Crystal  Symmetry  Case  Functional  Result
MgNb intermetallic  Cmme  -  DFT (r2SCAN)  ΔE_f 0.1 eV per atom
chromium niobium nitride Cr2NbN2  C2/m  -  r²SCAN+rVV10  atomic volume 11 Å^3/atom
InMoN2  P-3m1  -  DFT (r2SCAN)  ΔE_f -0.3 eV per atom
calcium iron iridium silicide Ca2Fe3IrSi4  P1  double counting: fixed, bands: r2scan, kelvin: 600  r²SCAN+DMFT at 600 K with a fixed double counting  magnetic-ion share of the DMFT DOS at the gap edge where that share is smaller (0 if gapless or if a wide band sets the gap) 0.00 %